First-principles data

compound, symmetry, theory, result
Hf8O15F2, P-1, DFT-HSE06, calculated energy gap 5.8 eV
RhPdAuIn2, Pmc2_1, r2SCAN+rVV10, magnetic moment 0.0 μB per atom
NaCaVO4, Cmcm, DFT-r2SCAN, bulk modulus K 80 GPa
ordered ZnTe0.5S0.5, I-42d, r2SCAN+rVV10, D_calc 5.16 g cm⁻³; signed distance to the hull of all other phases (positive above) 37 meV atom⁻¹; cohesion energy 2.95 eV atom⁻¹
Ba6Bi3O2, I4/mmm, r2SCAN+rVV10, D_calc 6.16 g cm⁻³; signed distance to the hull of all other phases (positive above) 63 meV atom⁻¹; cohesion energy 4.18 eV atom⁻¹; N(EF) 0.54 per eV per atom
Hf7ZrO16, P-1, DFT-r2SCAN, ΔEf -3.8 eV atom⁻¹
Ca3Si2Te6, P-31c, DFT-r2SCAN, ΔEf -1.1 eV atom⁻¹
HfRe3N6, P6_3/mcm, DFT-r2SCAN, atomic volume 11 Å3/atom
Cs2PbTiO4, R-3m, DFT-r2SCAN, shear modulus μ 12 GPa; elastic modulus 31 GPa
L12 yttrium trialuminide, -, DFT (LDA), magnetic moment 0.0 μB per atom
magnesium zirconate (MgZrO3), R3c, DFT-HSE06, ΔEf -3.2 eV atom⁻¹
Co12PdCu2, C2/m, DFT-r2SCAN, atomic volume 11 Å3/atom